## Mg2BaSb2 (space group C2/c), point defect Mg_Sb×, 40-atom simulation cell
DFT (LDA) results
remark: doubtful: a missing or small moment may come from starting with too little spin, or none
calculated width of the largest electronic gap close to EF: 0.400 eV
calculated HOMO-LUMO gap: 0.000 eV

## Ag2CdSnSe4 (space group Pm), neutral Sn-on-Cd antisite, 32-atom cell
B3LYP results
calculated width of the largest electronic gap close to EF: 1.522 eV
calculated HOMO-LUMO gap: 1.522 eV